{"compound": "SiOCH, modeled as methylated amorphous SiO2 with 2.8 Si-CH3 and 1.4 OH per nm²", "system": "reaction tBuCOOH → O2CtBu* + H* (by O-H scission, opening one of the surface's Si-O bonds; tBuCOOH = pivalic acid), at a gas pressure of 10 Pa, in a 1.45 nm² simulation cell", "method": "transition-state theory on ωB97M-V//r²SCAN+rVV10", "remark": "r2SCAN+rVV10 missed its lab check on sticking probabilities; one patch of a glass that a learned potential made; the product can fall back, so it assumes a further step that takes 1 s; the slab may have a lower form; with estimated vibrations", "log10 of the net rate per site in s⁻¹ at 150 °C, for this reaction in the absence of competing ones": -5.9, "log10 of the net rate per site in s⁻¹ at 250 °C, for this reaction in the absence of competing ones": -7.5, "log10 of the net rate per site in s⁻¹ at 350 °C, for this reaction in the absence of competing ones": -8.6, "log10 of the net rate per site in s⁻¹ at 450 °C, for this reaction in the absence of competing ones": -9.4}
{"compound": "beta-Si3N4 (0001) with 6.0 OH and 6.0 NH groups per nm²", "system": "reaction O-H* + Hf(NMe2)4 → O-Hf(NMe2)3* + HNMe2 (Hf(NMe2)4 = tetrakis(dimethylamido)hafnium) at a full inhibitor layer of (dimethylamino)trimethylsilane (bound by SiMe3(NMe2) + H* → SiC3H9* + C2H7N; 2.0 per nm²), at a gas pressure of 10 Pa, in a 1.50 nm² simulation cell", "method": "transition-state theory on rev-vdW-DF2//r²SCAN+rVV10", "remark": "not checked against measurements; from a constrained structure, not a true saddle; the slab has a lower form; with estimated vibrations", "log10 of the net rate per site in s⁻¹ at 150 °C, for this reaction in the absence of competing ones": -14.3, "log10 of the net rate per site in s⁻¹ at 250 °C, for this reaction in the absence of competing ones": -12.2, "log10 of the net rate per site in s⁻¹ at 350 °C, for this reaction in the absence of competing ones": -10.7}